Simulation summary

Q: What does r2SCAN meta-GGA give for fluorite PtAl2(110) roughened by 0.5 monolayer of its own atoms on random lattice sites (averaged over 2 independent structures, in-plane cell area 148 Å²) (remark: not checked against measurements)?
A: The k∥-conserving fraction of electron reflection is 0.37 and the interband reflection probability of electrons is 0.48.